With r2SCAN, we obtain for orthorhombic Li2Zn3P2H2 (P2_12_12_1, orthorhombic) a calculated electronic band gap of 1.86 eV.

Calculations on rhombohedral BaPbAc2Ni2Ru2O12 (R-3, rhombohedral) with HSE06 yield a calculated electronic band gap of 2.06 eV.

Calculations on Cr3Si-type trimolybdenum silicide with r2SCAN yield a calculated electronic band gap of 0.00 eV. Measurements on Mo3Si (Pm-3n) find a band gap of 0 eV (a metal, no gap).

With r2SCAN+rVV10, we obtain for orthorhombic SnIr2O6 (Pmma, orthorhombic) a density ρ of 10.04 g/cm³, a formation energy ΔEcp relative to the most competing phases of 23 meV/atom, an energy of cohesion of 5.26 eV/atom and an electronic density of states at the Fermi level N(EF) of 0.33 per eV per atom.

With r2SCAN, we obtain for tetragonal NiTh4N4 (I4/mmm, tetragonal) a formation energy from the elements of -1.54 eV/atom.

Calculations on orthorhombic NaTaWN4 (Pna2_1, orthorhombic) with r2SCAN yield a calculated Eg (direct) of 2.63 eV.

With r2SCAN+U, we obtain for trigonal TiV2O4 (P-3m1, trigonal) a magnetization allowing for noncollinear spins of 0.00 T and a net magnetisation per magnetic atom with non-collinear spins allowed of 0.00 μ_B.

With r2SCAN+U, we obtain for orthorhombic K2NaFe3O6 (Cmc2_1, orthorhombic) a formation energy from the elements of -1.70 eV/atom.

With PBEsol, we obtain for Ta4Re3C4 (I4/mmm) a magnetic moment per atom of 0.00 μ_B/atom.

Calculations on trigonal InNbTe3 (P3, trigonal) with r2SCAN+rVV10 yield a formation energy from the elements of -0.41 eV/atom.

With r2SCAN, we obtain for tetragonal Ni2Pd9AlTe2 (P4/mmm, tetragonal) (remark: the magnetic order is undecided) a maximum local moment m_max of 1.29 μ_B, a saturation magnetization of 0.12 T and an absolute spin polarisation at the Fermi level of 2 %.

Calculations on orthorhombic ScAlSiO5 (Pnma, orthorhombic) with r2SCAN yield a volume per atom of 11.9 Å3/atom.

Calculations on tetragonal SrCr4N4 (I4/m, tetragonal) with r2SCAN yield a volume per atom of 11.0 Å3/atom.

Calculations on trigonal Be4As2S (P3m1, trigonal) with r2SCAN+rVV10 yield a compression modulus of 87 GPa.

Calculations on Ru2Cu3 (C2/m) with r2SCAN yield a formation energy from the elements of 0.03 eV/atom.

With r2SCAN, we obtain for Cu3RuO5 (P21/c) a formation energy from the elements of -0.81 eV/atom.